Calculated properties

r²SCAN gives the HfSc2Ge3(103) surface [#63] a surface energy γ of 1.2 J/m^2.
r2SCAN+rVV10 gives the H4Si2C2OF2(031) surface [#44] a surface energy γ of 0.2 J/m^2.
r²SCAN gives the ThSiS4(100) surface [#141] a surface energy γ of 0.3 J/m^2.
r2SCAN+D4 gives the (01-18) surface of ErCl2 [R3m] (remark: may be polar) a surface energy γ of 0.3 J/m^2.
r²SCAN predicts that the MoZr4Ge3(301) surface [#140] has a surface energy γ of 1.9 J/m^2.
r2SCAN+rVV10 gives the (10-11) surface of Na3As [P63/mmc] a surface energy γ of 0.5 J/m^2.
r²SCAN predicts that the ordered Ga0.5Al1.5O3(010) surface [#8] has a surface energy γ of 2.1 J/m^2.
r²SCAN gives the Co8V5Ti3Li3Si8(142) surface [#25] (spin polarisation off) (remark: may be polar) a surface energy γ of 2.6 J/m^2.
r2SCAN+rVV10 gives the Sc6K2Te9(0001) surface [#193] a surface energy γ of 0.3 J/m^2.
r²SCAN gives the AlPt2RhFe2(111) surface [#10] a surface energy γ of 1.8 J/m^2.
r2SCAN+rVV10 gives the KHTe2O6F2(010) surface [#1] a surface energy γ of 0.3 J/m^2.
r²SCAN gives the Lu16O23(-131) surface [#1] (remark: may be polar) a surface energy γ of 1.1 J/m^2.
r2SCAN+rVV10 gives the ordered As2Se1.5S1.5(010) surface [#8] a surface energy γ of 0.5 J/m^2.
r2SCAN+rVV10 gives the PtGe2Si3As2(110) surface [#2] a surface energy γ of 1.3 J/m^2.
r2SCAN+U predicts that the Cu3CaO4(211) surface [#223] has a surface energy γ of 1.2 J/m^2.
r²SCAN predicts that the CdMgAgTlSe4(100) surface [#112] has a surface energy γ of 0.4 J/m^2.
r2SCAN+rVV10 gives the Bi15TlO8F32(001) surface [#1] a surface energy γ of 0.6 J/m^2.
r2SCAN+rVV10 predicts that the AuCs2H2(310) surface [#139] (remark: perhaps lowered by a distortion) has a surface energy γ of 0.2 J/m^2.
r²SCAN gives the PZT 40/60(100) surface [#25] a surface energy γ of 0.8 J/m^2.
r²SCAN gives the CuDyO2(21-30) surface [#194] a surface energy γ of 1.1 J/m^2.
r²SCAN predicts that the YNdB2N4(010) surface [#1] has a surface energy γ of 1.6 J/m^2.
r²SCAN gives the MgLa2SiO6(11-20) surface [#148] (remark: may be polar) a surface energy γ of 2.6 J/m^2.
r²SCAN gives the InNi4Sc(311) surface [#216] (spin polarisation off) a surface energy γ of 1.9 J/m^2.
r2SCAN+rVV10 predicts that the (100) surface of IrTe2 [Pa-3] has a surface energy γ of 0.6 J/m^2.
r²SCAN predicts that the WZnN2(0001) surface [#160] has a surface energy γ of 2.0 J/m^2.
r2SCAN+rVV10 gives the In12Ag6Pd8IrRhLi4(110) surface [#216] a surface energy γ of 1.1 J/m^2.
r²SCAN gives the HgAg2SiO4(010) surface [#42] a surface energy γ of 0.4 J/m^2.
r2SCAN+rVV10 gives the RuCaO4(121) surface [#60] a surface energy γ of 0.8 J/m^2.
r²SCAN gives the ordered In0.5Ga0.5N(118) surface [#115] a surface energy γ of 1.6 J/m^2.
r²SCAN predicts that the Al3MnTa2(11-22) surface [#194] has a surface energy γ of 2.2 J/m^2.
r2SCAN+rVV10 predicts that the PtNiTe2(0001) surface [#160] (spin polarisation off) has a surface energy γ of 0.3 J/m^2.
r²SCAN predicts that the (10-14) surface of Nb6Ni16Ge3As4 [R-3m] (no spin) has a surface energy γ of 1.9 J/m^2.